Ca2CeO4 in Pbam
functional: r²SCAN
modulus of rigidity: 55 GPa
elastic modulus (E): 143 GPa

Al$_{31}$Ge$_{16}$AsTe$_{16}$ in No. 3
functional: r²SCAN
modulus of rigidity: 28 GPa
elastic modulus (E): 71 GPa

La$_{2}$FeSn$_{4}$ in No. 38
functional: r²SCAN
modulus of rigidity: 35 GPa
elastic modulus (E): 88 GPa

Ca$_{6}$ZrSe$_{8}$ in No. 225
functional: r2SCAN+rVV10
modulus of rigidity: 32 GPa
elastic modulus (E): 79 GPa